Simulation summary

When maslovite (BiPtTe) is calculated with r²SCAN+rVV10, the nearest neighbours (Pt–Te) is 2.74 Å and the nearest neighbours (Bi–Pt) is 2.79 Å.
We ran DFT (r2SCAN) on Sn [Fm-3m] and found that its nearest neighbours (Sn–Sn) is 3.38 Å.
We ran r²SCAN+U on Ca2TiVO6 [P21/c] and found that its nearest neighbours (V–O) is 1.88 Å, its nearest neighbours (Ti–O) is 1.93 Å and its nearest neighbours (Ca–O) is 2.34 Å.
We ran DFT (r2SCAN) on Heusler YPd2Pb [Fm-3m, #225] and found that its nearest neighbours (Pd–Pb) is 2.96 Å and its nearest neighbours (Y–Pd) is 2.96 Å.
When Ag1 Cs2 S4 Ta1 [Fddd, #70] is calculated with r²SCAN+rVV10, the nearest neighbours (Ta–S) is 2.29 Å, the nearest neighbours (Ag–S) is 2.54 Å and the nearest neighbours (Cs–S) is 3.53 Å.
When Cl12 N1 Sc7 [R-3, #148] is calculated with DFT (r2SCAN), the nearest neighbours (Sc–N) is 2.22 Å and the nearest neighbours (Sc–Cl) is 2.52 Å.
When Cu2 Se2 Si1 Te2 Zn1 [C2, #5] is calculated with DFT (r2SCAN), the nearest neighbours (Si–Se) is 2.33 Å, the nearest neighbours (Cu–Se) is 2.41 Å, the nearest neighbours (Zn–Se) is 2.50 Å and the nearest neighbours (Si–Te) is 2.54 Å.
We ran DFT (r2SCAN) on N3 Sc1 Y2 [Immm, #71] and found that its nearest neighbours (Sc–N) is 2.32 Å and its nearest neighbours (Y–N) is 2.37 Å.